Simulation summary

Ta$_2$CrFe in Fm$\bar{3}$m, neutral vacancy on the tantalum sublattice, 32-atom cell by DFT-PBEsol (remark: doubtful) -> total spin moment per cell 0.718 μB
K$_2$MgC$_2$O$_6$ in R$\bar{3}$m, silver dopant on a magnesium site, 1 in 4 by DFT (r2SCAN) (remark: doubtful: the moment doesn't fit the electron count, so bands are partly filled on this k-mesh) -> total spin moment per cell 0.778 μB, maximum local spin moment 0.360 μB
3R-LaCuO$_2$, arsenic dopant on a copper site, 1 in 8 by PBEsol+SOC -> total spin moment per cell 1.995 μB, largest magnitude of the atomic orbital moment μ$_L$ 0.007 μB
YIn$_6$GaN$_8$ in P$\bar{4}$2m, mercury dopant on an indium site (site 3 of 3), 1 in 12 by DFT-PBEsol -> total spin moment per cell 1 μB, maximum local spin moment 0.149 μB
Na$_3$MoCl$_6$ in P$\bar{3}$1c, vanadium dopant on a molybdenum site, 1 in 4 by BEEF-vdW -> total spin moment per cell 11 μB, maximum local spin moment 2.513 μB
PrFe4As12 in Im-3, neutral Fe interstitial, 34-atom cell by DFT-PBEsol (remark: doubtful) -> total spin moment per cell 2.196 μB, maximum local spin moment 2.005 μB
GaAl$_3$BAs$_5$ in R3m, zinc dopant on a gallium site, 1 in 4 by hybrid DFT (HSE06) (remark: doubtful) -> total spin moment per cell 0.000 μB, maximum local spin moment 0.000 μB
UI2O8 in P2_1/c, No. 14, P substituting for O (P_{O}) (site 2 of 4), 1 in every 32 substituted by DFT-PBEsol -> total spin moment per cell 1 μB, maximum local spin moment 0.408 μB